CoNi3Cu2Sn2 [Fmmm], at 6 GPa by AM05 -> DOS near E$_{F}$ (about ±0.2 eV) 0.432 states/eV per atom
calcium palladium zinc phosphide Ca$_{2}$PdZnP$_{2}$ [P-6m2] by hybrid DFT (HSE06) -> DOS near E$_{F}$ (about ±0.2 eV) 0.326 states/eV per atom
NbRu2CN2 [Amm2] by optB86b-vdW -> DOS near E$_{F}$ (about ±0.2 eV) 0.609 states/eV per atom
Hf-Ti compound HfTi$_{2}$ [P-6m2] by AM05 -> DOS near E$_{F}$ (about ±0.2 eV) 1.105 states/eV per atom, average band velocity magnitude at E$_{F}$ 2.450 10⁵ m/s, isotropically averaged Drude plasma energy 3.659 eV, basal-plane Drude plasma energy ħω_p 3.663 eV, c-axis unscreened plasma energy 3.650 eV, direction-averaged resistivity scaling figure of merit (ρ$_{0λ}$) 11.52 10⁻¹⁶ Ω m²
Mg2CuAl [Amm2] by DFT (r2SCAN) -> DOS near E$_{F}$ (about ±0.2 eV) 0.300 states/eV per atom, average band velocity magnitude at E$_{F}$ 9.260 10⁵ m/s, isotropically averaged Drude plasma energy 6.760 eV, direction-averaged resistivity scaling figure of merit (ρ$_{0λ}$) 11.23 10⁻¹⁶ Ω m²
Al$_{3}$N$_{2}$Sb [P3m1] by DFT-PBEsol -> DOS near E$_{F}$ (about ±0.2 eV) 0.204 states/eV per atom
Y-Ag-In compound YAg$_{2}$In$_{4}$ [P4/mmm], fixed ScAg$_{2}$In$_{4}$ cell by hybrid DFT (HSE06) -> DOS near E$_{F}$ (about ±0.2 eV) 0.336 states/eV per atom
Ti-Ru-Pd-Ga compound TiRuPdGa [I-4m2] by rSCAN -> DOS near E$_{F}$ (about ±0.2 eV) 0.300 states/eV per atom, average band velocity magnitude at E$_{F}$ 5.810 10⁵ m/s
La-Cu-Au compound LaCuAu$_{2}$ [I4/mmm] by DFT (LDA) -> DOS near E$_{F}$ (about ±0.2 eV) 0.397 states/eV per atom, average band velocity magnitude at E$_{F}$ 6.900 10⁵ m/s
ordered Hg$_{0.5}$Zn$_{0.5}$GeTe$_{2}$ [C2/m] by DFT (r2SCAN) -> DOS near E$_{F}$ (about ±0.2 eV) 0.368 states/eV per atom
Ni-In compound NiIn$_{2}$ [P4/mmm] by hybrid DFT (HSE06) -> DOS near E$_{F}$ (about ±0.2 eV) 0.392 states/eV per atom, average band velocity magnitude at E$_{F}$ 9.161 10⁵ m/s, Hill-averaged shear modulus G$_{H}$ 40.07 GPa, Hill-averaged Young's modulus 104.6 GPa, elastic stiffness coefficient c$_{11}$ 153.8 GPa, elastic stiffness coefficient c$_{12}$ 42.43 GPa
ordered ScSi$_{0.5}$Ge$_{0.5}$ [Amm2], [010], [001] shear strain component = +3.38% by N12-SX -> DOS near E$_{F}$ (about ±0.2 eV) 0.373 states/eV per atom, average band velocity magnitude at E$_{F}$ 6.147 10⁵ m/s
Ti-Sn compound Ti$_{3}$Sn [Pm-3n] by OFR2 -> DOS near E$_{F}$ (about ±0.2 eV) 1.635 states/eV per atom
W8Pd [I4/mmm] by HISS -> DOS near E$_{F}$ (about ±0.2 eV) 0.487 states/eV per atom
Ga$_{5}$PN$_{2}$Sb$_{2}$ [R3m] by r2SCAN+D4 -> DOS near E$_{F}$ (about ±0.2 eV) 0.197 states/eV per atom
L12 TiPt3 [Pm-3m] by DFT-PBEsol -> DOS near E$_{F}$ (about ±0.2 eV) 0.424 states/eV per atom, average band velocity magnitude at E$_{F}$ 2.593 10⁵ m/s
molybdenum ruthenium phosphide MoRuP [P-62m] by rMS-RPBEl (remark: doubtful: the average over energy may be far from the value at the Fermi level itself, and can even change the other way) -> DOS near E$_{F}$ (about ±0.2 eV) 0.929 states/eV per atom
Hf$_{2}$PbC MAX phase, (0001) in-plane biaxial strain of -1.5% by N12 -> DOS near E$_{F}$ (about ±0.2 eV) 0.415 states/eV per atom, total energy per atom referenced to zero strain 6.793 meV per atom, mean in-plane normal stress in the tension-positive convention -3.641 GPa
MoSiC$_{2}$ [P3m1] by DFT (LDA) -> DOS near E$_{F}$ (about ±0.2 eV) 0.418 states/eV per atom
Li-Ru compound LiRu [P-6m2] by vdW-DF -> DOS near E$_{F}$ (about ±0.2 eV) 0.972 states/eV per atom, average band velocity magnitude at E$_{F}$ 4.706 10⁵ m/s, isotropically averaged Drude plasma energy 7.530 eV, basal-plane Drude plasma energy ħω_p 9.210 eV, c-axis unscreened plasma energy 0.681 eV, direction-averaged resistivity scaling figure of merit (ρ$_{0λ}$) 5.542 10⁻¹⁶ Ω m²
Ta$_{4}$GaC$_{2}$As [P-6m2] by hybrid DFT (HSE06) -> DOS near E$_{F}$ (about ±0.2 eV) 0.255 states/eV per atom
Ba-Au-In-Ga compound BaAuInGa$_{2}$ [Imm2] by hybrid DFT (HSE06) -> DOS near E$_{F}$ (about ±0.2 eV) 0.353 states/eV per atom
ordered In$_{0.5}$Ga$_{0.5}$P$_{0.5}$Sb$_{0.5}$ [P3m1], (0001) in-plane biaxial strain of -3% by DFT (LDA) -> DOS near E$_{F}$ (about ±0.2 eV) 0.214 states/eV per atom, average band velocity magnitude at E$_{F}$ 3.926 10⁵ m/s
CaNiSi2 [R3m] by DFT-PBEsol -> DOS near E$_{F}$ (about ±0.2 eV) 0.377 states/eV per atom, average band velocity magnitude at E$_{F}$ 4.697 10⁵ m/s, Hill-averaged shear modulus G$_{H}$ 47.88 GPa, Hill-averaged Young's modulus 121.9 GPa, elastic stiffness coefficient c$_{11}$ 196.6 GPa, elastic stiffness coefficient c$_{12}$ 86.13 GPa